{"formula": "Pd₉Cu₃B₅", "sg": "P6̄2m", "xc": "r2SCAN meta-GGA", "width of the hyperbolic frequency range [eV]": 0.00, "mean interband ε″ (800–2500 nm)": 44}
{"formula": "Au₃Sn₂Sb₂", "sg": "C2/m", "xc": "r2SCAN+rVV10", "width of the hyperbolic frequency range [eV]": 0.00, "mean interband ε″ (800–2500 nm)": 54}
{"formula": "Ba₂PtGe", "sg": "R3m", "xc": "r2SCAN+rVV10", "width of the hyperbolic frequency range [eV]": 0.00, "mean interband ε″ (800–2500 nm)": 25}
{"formula": "ScCu₂Zn₁₀", "sg": "Fmmm", "xc": "r2SCAN meta-GGA", "width of the hyperbolic frequency range [eV]": 0.00, "mean interband ε″ (800–2500 nm)": 47}
{"formula": "KAu₄Sn₆", "sg": "Fddd", "xc": "r2SCAN meta-GGA", "width of the hyperbolic frequency range [eV]": 0.00, "mean interband ε″ (800–2500 nm)": 47}
{"formula": "Mg₆CuAg₅", "sg": "Cmmm", "xc": "r2SCAN meta-GGA", "width of the hyperbolic frequency range [eV]": 0.00, "mean interband ε″ (800–2500 nm)": 13}
{"formula": "La2CuAu3Zn4", "sg": "P-4m2", "xc": "r2SCAN meta-GGA", "width of the hyperbolic frequency range [eV]": 0.00, "mean interband ε″ (800–2500 nm)": 45}
{"formula": "Hg₂GaBr", "sg": "P2₁/m", "xc": "r2SCAN+rVV10", "width of the hyperbolic frequency range [eV]": 0.34, "mean interband ε″ (800–2500 nm)": 3.0}